HSE06 hybrid DFT run on Ca₇Ni₄Sn₁₃ (P4/m), r2SCAN structure finished: Sharvin conductance per unit area through the (001) plane = 0.364 ×10¹⁵ S/m², Sharvin conductance per unit area through the (100) plane = 0.185 ×10¹⁵ S/m², Sharvin conductance per unit area through the (110) plane = 0.184 ×10¹⁵ S/m², Sharvin conductance per unit area through the (101) plane = 0.350 ×10¹⁵ S/m², Sharvin conductance per unit area through the (111) plane = 0.337 ×10¹⁵ S/m²
r²SCAN+rVV10 run on CH₃ on clean W(110), coverage 0.88 per nm², intact finished: shortest bond from adsorbate C to surface W = 2.27 Å, shortest bond from adsorbate H to surface W = 2.21 Å, largest change in C-H bond length on adsorption = 0.046 Å
r²SCAN+rVV10 run on substitutional Cr on the Zr site in freestanding 1T-ZrS₂ monolayer (remark: depends on the cell's size; a lower bound, as the guest's own compounds aren't counted; not checked against measurements) finished: formation energy of the neutral defect under Zr-rich conditions, with μ_Cr referenced to bcc Cr = 3.93 eV, formation energy of the neutral defect under S-rich conditions, with μ_Cr referenced to bcc Cr = -1.26 eV
r2SCAN meta-GGA run on amorphous In-Ga-Zn oxide (In:Ga:Zn = 1:3:6), 12 non-hydroxyl O atoms (those within 4 Å of the defect) at interstitial H (charge -1; as a hydroxyl; nearest metals Ga at 2.4 Å, Zn at 2.5 Å, Zn at 2.6 Å, Zn at 2.7 Å and Ga at 2.9 Å) (remark: not checked against measurements; a learned potential made the glass; metals trap two of the electrons, and in HSE06 such forms are almost never as stable as charge +1; includes a lasting rearrangement of the glass; without the cell's charged background, about 0.2 eV higher per unit of positive charge) finished: initial-state contribution to the mean oxygen 1s binding-energy shift from the same atoms in the absence of the defect = -0.05 eV
RPBE//rev-vdW-DF2 run on IrI₃/Ir(111) (remark: the same calculation in rev-vdW-DF2 missed its lab check on binding energies) finished: adsorption free energy in the harmonic approximation at 200 °C and 10 Pa = -2.48 eV, adsorption free energy in the harmonic approximation at 300 °C and 10 Pa = -2.17 eV, adsorption free energy in the harmonic approximation at 400 °C and 10 Pa = -1.87 eV
ωB97X-D3(BJ) run on gaseous Si(GeH3)(OMe)3, name: (germyl)trimethoxysilane finished: Hirshfeld charge of the silicon atom = 0.43 e, Hirshfeld charge on the germyl ligand = -0.03 e, algebraically smallest sum of Hirshfeld atomic charges over one CH₃O ligand = -0.14 e, max. Hirshfeld charge per OMe ligand = -0.13 e
harmonic transition-state theory on RPBE//rev-vdW-DF2 run on TaN(101̄1) surface reaction COH* → CO* + H* (ε phase, N-terminated slab) finished: log10(k1/s⁻¹), forward step, T = 200 °C = 8.2, log10(k1/s⁻¹), forward step, T = 300 °C = 9.0, log10(k1/s⁻¹), forward step, T = 400 °C = 9.6, log10 of the site-normalized backward rate constant in s⁻¹ at unit coverages, 300 °C = 1.8
ωB97X-D3(BJ) run on gaseous SiS⁺, doublet, cation of: silicon monosulfide finished: Hirshfeld charge of the silicon atom = 0.76 e, Hirshfeld charge of the sulfur atom = 0.24 e, Hirshfeld atomic spin population of silicon = 0.14, Hirshfeld atomic spin population of sulfur = 0.86
harmonic transition-state theory on rev-vdW-DF2 run on reaction Ru(C6H6)(chd)* → Ru(cyclo[CCHCHCHCHCH])(chd)* + H* on Ru(0001) precovered with 7.5 NH per nm², 1.59 nm² cell, chd: 1,3-cyclohexadiene (remark: this method missed its lab check on clean surfaces' barriers; may be too fast, as any rise to the separated fragments isn't counted) finished: log10(k1/s⁻¹), forward step, T = 200 °C = 3.4, log10(k1/s⁻¹), forward step, T = 300 °C = 4.9, log10(k1/s⁻¹), forward step, T = 400 °C = 6.0, log10 of the reactive sticking probability at 300 °C, assuming no blocking by the layer = -5.9
a collision-limit estimate on r²SCAN-D4//PBE0-D3(BJ) with Lindemann falloff run on gas-phase reaction (CH3)2NNH2 → N(CH3)2 + NH2 (remark: not checked against measurements) finished: lg(k_upper / s⁻¹) at 300 °C, 100 Pa of N₂ = -2.6
r²SCAN-D4//ωB97X-D3(BJ) run on gaseous IrF5, name: iridium pentafluoride finished: relative electronic energy of the quintet state (triplet = 0) = 0.04 eV
r²SCAN+rVV10 run on Si(100)-(2×1):H with one H on each dimer atom, etch step Cl2(g) → Cl (on a further Si and a further Si) + Cl (on a further Si), with the surface's Si-Si parted (the first reaction of Cl2 near the Si-Si back bond of (*Si)SiCl3; once the site has reacted with 2 HCl), 1.18 nm² cell (remark: not checked against measurements) finished: initial-state adsorption energy E_ads (negative values indicate binding) = -0.25 eV, reaction energy relative to the separated reactants = -0.67 eV
PBEsol ΔSCF on r²SCAN+rVV10 geometries run on bare monoclinic HfO2(-111), C atom (in C9H17HfN2; bonded to H, 2 C and Hf; one of 5 alike) of the adsorbed product of the step HfCp(NMe2)3 → Hf(C5H5)(NMe2)2* + NMe2*, coverage 0.76 per nm² (remark: not checked against measurements; the product may have lower forms) finished: C 1s ΔBE relative to C bound to H, 2 C and Hf in gaseous CpHf[N(CH3)2]3 = 0.07 eV
PBEsol in Quantum ESPRESSO on r²SCAN+rVV10 geometries run on wurtzite AlN(0001) sandwiched between short-circuited Ti-terminated TiB₂(0001) electrodes, 8 cation planes thick, AlB2-type TiB2 strained to fit the film, abrupt single-domain model (remark: the same calculation in HSE06 missed its lab check) finished: electron injection barrier at the electrode from which the polarization points away = 0.35 eV, electron Schottky barrier height with polarization pointing toward the interface = 2.23 eV, p-type Schottky barrier with polarisation pointing away from the interface = 3.91 eV, Φp (P pointing toward the interface) = 2.02 eV
DD-r²SCAN + one-dimensional multiphonon theory with HSE06 coupling run on InGaZnO₄ (P2/m), O self-interstitial next to a H interstitial defect (Oᵢ–Hᵢ), with its cations ordered, net spin 1 μB at charge 0 and 0 μB at charge -1 (remark: one charge is never the lowest (negative U); the carrier changes its orbital on the way; from an extrapolated curve; near or past the s-wave limit, so it only shows fast capture; such values missed their lab check badly, and real capture can be far faster) finished: direct multiphonon hole capture cross-section at 300 K, charge state -1 = 5.2e-14 cm²
PBEsol on r²SCAN geometries run on clean Cu(100) + 1.0 Cl/nm², recoil ejection of Cl from the surface, kick along the outward normal to the Cl atom, which has 4 Cl-Cu bonds to the surface and is outermost, 1.01 nm² cell at 0 K (remark: the same calculation in r2SCAN missed its lab check on differences between elements' cohesive energies) finished: energy to remove a neutral Cl atom to infinity without relaxation = 3.84 eV
transition-state theory on r²SCAN+rVV10 run on phosphosilicate glass with one P to eight Si (modelled as Si32P4O74), reaction P-O + NH3 → P-NH2 + H-O of one molecule with one P-O bond, at one 1.55 Å bond picked as typical, with the attacked P bonded to 4 O, and the leaving O to 1 P and 1 Si at an angle of 147° to the bond (remark: not checked against measurements; the glass is a bond-switching model; no tunnelling or back reaction) finished: base-10 logarithm of the ZPE-inclusive rate prefactor in s⁻¹ at 25 °C = 12.2, log₁₀ of the elementary-step rate constant in s⁻¹ once the molecule has reached the bond, at 400 °C = -2.6, log10 of the reaction rate per bond in s⁻¹ at 400 °C, in equilibrium with the gas at 1 bar = -7.6, base-10 logarithm of the ZPE-inclusive rate prefactor in s⁻¹ at 400 °C = 11.7, log₁₀ of the elementary-step rate constant in s⁻¹ once the molecule has reached the bond, at 900 °C = 3.3, log10 of the reaction rate per bond in s⁻¹ at 900 °C, in equilibrium with the gas at 1 bar = -2.5
LAK on r²SCAN geometries run on Al-substituted Ge (Fd-3m, dopant site fraction 3.12%, dopant density 1.4×10²¹ cm⁻³), periodic array of neutral dopants, at the undoped r2SCAN lattice, no spin-orbit coupling, conduction band edge taken at L (remark: not checked against measurements) finished: VBM position above EF in the charged, jellium-compensated undoped cell with the same hole count = 0.484 eV
detailed balance with unit sticking on optB88-vdW//rev-vdW-DF2 run on BHF2 adsorbed on Mo(321) (remark: the same calculation in rev-vdW-DF2 missed its lab check on binding energies) finished: common logarithm of the desorption rate coefficient k_des in s⁻¹ at 200 °C = 4.6, common logarithm of the desorption rate coefficient k_des in s⁻¹ at 300 °C = 6.6, common logarithm of the desorption rate coefficient k_des in s⁻¹ at 400 °C = 8.0
PBE0-D3(BJ)//ωB97X-D3(BJ) run on the gas-phase protolysis BCl3 + H2O2 → BCl2OOH + HCl (remark: the same calculation in ωB97M-V missed its lab check on activation energies) finished: activation enthalpy at 298 K relative to the separated reactants on the singlet surface = 40.1 kJ mol⁻¹
rev-vdW-DF2 run on BO adsorbate on NbSi₂(101̄2), Si-terminated finished: adsorbate net charge from Bader charge analysis = -1.19 e, change in work function due to adsorption of one adsorbate per 1.53 nm² = -0.07 eV, maximum harmonic vibrational wavenumber of the adsorbate = 1146 cm⁻¹
r²SCAN+rVV10 run on SiH₂I₂ adsorbed on α-cristobalite SiO₂(101) with 4.9 × 10¹⁴ single silanols per cm², coverage 0.61 per nm², intact finished: shortest hydrogen bond donated by surface O-H groups, H···I distance = 2.86 Å, largest change in I-Si bond length on adsorption = 0.015 Å, largest change in Si-H bond length on adsorption = -0.002 Å
r²SCAN+rVV10 run on Cl-covered Si(001)-2×1, strained by −1.5% in its plane, reaction C (second layer) + Si (top layer) → C (top layer) + Si (second layer) (direct exchange between the top two layers; the two bonded atoms swap places directly, with no adatom or vacancy to help), 2.29 nm² cell (remark: not checked against measurements) finished: activation energy = 3.45 eV, Ea,rev (from an intermediate) = 2.13 eV
HSE06 hybrid DFT run on AlN, Zn interstitial defect (Znᵢ) finished: nearest-neighbour distance dNN of Zn (neighbour: N), charge +2 = 1.88 Å, nearest-neighbour distance dNN of Zn (neighbour: N), charge 0 = 1.90 Å, nearest-neighbour distance dNN of Zn (neighbour: N), charge -1 = 1.84 Å
rev-vdW-DF2//r²SCAN+rVV10 run on (0001) LaF₃ surface, reaction La* + F* + HNMe2(g) → La(NMe2)* + HF(g) at a top La atom (originally bonded to 9 F), 1.33 nm² cell (remark: not checked against measurements) finished: ΔE_rxn for the ligand-uptake step = 1.74 eV
HSE06 on r²SCAN geometries run on amorphous Ga₂O₃, Ga atom (neighbours O at 1.86, 1.93, 1.93 and 1.99 Å; nearest metal Ga at 2.90 Å; 1.85 Å from the defect) at an O vacancy (charge +1; the missing O was bonded to 3 Ga; nearest metals Ga at 1.8 Å, Ga at 1.8 Å, Ga at 2.8 Å, Ga at 3.1 Å and Ga at 3.6 Å) (remark: a learned potential made the glass; this form is never the stable one in HSE06) finished: Ns↑ − Ns↓ in the atom's PAW sphere = 0.045 electrons, p spin population ρp inside the atom's PAW sphere = 0.045 electrons, l = 2 spin population in the atom's PAW augmentation sphere = 0.013 electrons
rev-vdW-DF2 with HSE06 band edges run on anatase TiO₂ (I4₁/amd), Ti-site Na (Na_Ti), with the pure elements as reservoirs (remark: not checked against measurements) finished: midgap formation energy = 8.23 eV, most stable charge state with the Fermi level at midgap = -3 e
ωB97M-V/SMD//B3LYP-D4 with no outer waters run on the aqueous conversion of [In(OH)3(H2O)3] (octahedral, singlet) to [In(OH)3(H2O)] (tetrahedral, singlet), balanced by liquid water (remark: not checked against measurements) finished: change in standard Gibbs free energy at 25 °C = 3.1 kJ mol⁻¹
ωB97M-V//ωB97X-D3(BJ) run on the gas-phase dissociation BeI2⁺ → BeI⁺ + I (remark: not checked against measurements) finished: 0 K dissociation energy = 2.31 eV
r2SCAN meta-GGA run on diffusion of the Ni self-interstitial along the Σ5 (310)[001] symmetric tilt grain boundary in fluorite NiSi2 (remark: not checked against measurements; the defect's lowest form includes an antisite, and might come apart; a path might leave an antisite behind) finished: [001] migration barrier = 1.34 eV, migration barrier along the easiest direction, referenced to bulk = -0.35 eV, migration barrier in the easiest direction minus the bulk's, plus the segregation energy = -2.10 eV
r²SCAN+rVV10 run on free-standing (111) slab of polar orthorhombic (Pca21) ZrO₂ with 8 cation layers, polar axis c, with 4 × (O replaced by 2 F) on each face per 46 Å² cell (remark: not checked against measurements) finished: mean d(M–O_3c) at the P⁻ surface = 2.12 Å, avg. O Bader charge (bound to 3 cations, negative polar face) = -1.29 e, mean d(M–O_4c) at the P⁻ surface = 2.18 Å, avg. O Bader charge (bound to 4 cations, negative polar face) = -1.32 e
binary-encounter-Bethe (BEB) theory on Hartree-Fock orbitals with an ωB97M-V threshold run on gaseous AlCl2(OSiMe3), name: dichloro(trimethylsiloxo)aluminium (remark: not checked against measurements) finished: kiz (Maxwellian, Te = 2 eV) = 3.1e-16 m³/s, kiz (Maxwellian, Te = 3 eV) = 3.1e-15 m³/s, kiz (Maxwellian, Te = 5 eV) = 2.4e-14 m³/s, kiz (Maxwellian, Te = 10 eV) = 1.4e-13 m³/s